* RhCl3* on Si-precovered Rh(111), 9.9 Si nm⁻², supercell area of 1.01 nm²: rev-vdW-DF2 (remark: a bond is so stretched that an adsorbate may be little more than its pieces; it may split as it lands) shortest adsorbate-to-substrate Rh–Si bond distance 2.32 Å, shortest Rh(adsorbate)–Rh(surface) bond length 3.14 Å, shortest adsorbate-to-substrate Cl–Si bond distance 2.13 Å, longest Rh-Cl bond length in the adsorbate 2.78 Å